Computed values

* ZrSn3S8 (P-3m1): PBE+D3(BJ) hole conductivity effective mass (directional harmonic mean) 0.450 m_e
* 2H-tungsten ditelluride, sheet, 3L: revTPSS hole conductivity effective mass (directional harmonic mean) 0.415 m_e
* PbAg2SiS4 (No. 39): LDA (remark: doubtful: the gap is so narrow that the bands may be inverted) hole conductivity effective mass (directional harmonic mean) 0.689 m_e
* beta-quartz silica: r²SCAN (remark: doubtful) hole conductivity effective mass (directional harmonic mean) 2.768 m_e
* In4Te2SeS (No. 6): RPBE hole conductivity effective mass (directional harmonic mean) 0.161 m_e
* ordered Zr0.5Ti0.5Cl4 (No. 3): PBE+D3(BJ) (remark: doubtful) hole conductivity effective mass (directional harmonic mean) 1.938 m_e
* WIn3Al3O12 (No. 146): r²SCAN (remark: doubtful) hole conductivity effective mass (directional harmonic mean) 6.895 m_e, mixing energy relative to Al6WO12 and In6WO12 in the R-3 structure 53.91 meV atom⁻¹
* Sn2ZrGeSi2N8 (No. 6): PBE (remark: doubtful) hole conductivity effective mass (directional harmonic mean) 1.591 m_e
* InAgCs2Br3Cl3 (No. 42): PBEsol (remark: doubtful) hole conductivity effective mass (directional harmonic mean) 0.494 m_e
* InAlSc4N6 (No. 65): vdW-DF-cx (remark: doubtful) hole conductivity effective mass (directional harmonic mean) 0.499 m_e
* SnZrHf2O8 (No. 121): mBJ hole conductivity effective mass (directional harmonic mean) 1.892 m_e
* Mo2WS3Se3 (No. 8): rev-vdW-DF2 hole conductivity effective mass (directional harmonic mean) 0.750 m_e
* ordered WS0.5Se1.5 (No. 12), sheet, 1 monolayer: PBE+D3(BJ) hole conductivity effective mass (directional harmonic mean) 0.452 m_e
* Cd5PbSe2S3Te (No. 8): PBEsol (remark: doubtful) hole conductivity effective mass (directional harmonic mean) 0.711 m_e
* AgKSb2S4 (No. 5): PBEsol+D3 hole conductivity effective mass (directional harmonic mean) 0.351 m_e
* Ni4Lu3YSb4 (No. 215): r²SCAN hole conductivity effective mass (directional harmonic mean) 0.214 m_e, ω_max(Γ) of the simulation cell 215.2 cm⁻¹, mixing energy relative to LuNiSb and YNiSb in the F-43m structure 2.512 meV atom⁻¹
* In3Ag2NaS6 (No. 12): PBEsol hole conductivity effective mass (directional harmonic mean) 0.431 m_e, G_H 26.49 GPa, Young's modulus (Voigt–Reuss–Hill average) 70.48 GPa, ω_max(Γ) of the simulation cell 280.8 cm⁻¹, mixing energy relative to NaInS2 and AgInS2 in the R-3m structure -0.208 meV atom⁻¹, Poisson's ratio (Hill) 0.331
* Y2Sc4AlInN8 (P-1): LDA hole conductivity effective mass (directional harmonic mean) 0.465 m_e
* zinc-blende GaN (F-43m): PBEsol hole conductivity effective mass (directional harmonic mean) 0.353 m_e; vs experiment: GaN (phase not stated): hole mass = 0.6 m_e (4 K)
* ordered GaTe0.5Se0.5 (No. 164), sheet, 3L: r2SCAN+D3(BJ) hole conductivity effective mass (directional harmonic mean) 1.478 m_e
* Sn5S7Se3 (Cm), sheet, 2 layers: optB88-vdW hole conductivity effective mass (directional harmonic mean) 0.416 m_e
* palladium selenite (PdSeO3) (No. 11), sheet, 1 monolayer: optB88-vdW hole conductivity effective mass (directional harmonic mean) 1.984 m_e
* ordered InTe0.5Se0.5 (No. 186), sheet, 2L: LDA+SOC hole conductivity effective mass (directional harmonic mean) 0.203 m_e
* tetradymite-type Bi2Se2Te, sheet, 3L: LDA hole conductivity effective mass (directional harmonic mean) 0.499 m_e
* ordered Hf0.5Zr0.5O2 (No. 88): r²SCAN (remark: doubtful) hole conductivity effective mass (directional harmonic mean) 1.655 m_e
* Na2H6SeSO10 (No. 1): LDA (remark: doubtful) hole conductivity effective mass (directional harmonic mean) 7.930 m_e
* AgScP2S6 (No. 163), sheet, 1 monolayer: r²SCAN hole conductivity effective mass (directional harmonic mean) 3.945 m_e
* ordered RuGe0.5Si0.5 (No. 4): rSCAN (remark: doubtful: the gap is so narrow that the bands may be inverted) hole conductivity effective mass (directional harmonic mean) 1.339 m_e
* Al6P4SbAs (No. 8): PBE (remark: doubtful) hole conductivity effective mass (directional harmonic mean) 0.470 m_e
* Cd5PbS5Te (No. 8): PBEsol (remark: doubtful) hole conductivity effective mass (directional harmonic mean) 0.695 m_e
* ordered Sb2S1.5Te1.5 (No. 8): PBE+D3(BJ) hole conductivity effective mass (directional harmonic mean) 0.257 m_e
* Mg3CdSeTeS2 (No. 25): PBEsol (remark: doubtful) hole conductivity effective mass (directional harmonic mean) 0.667 m_e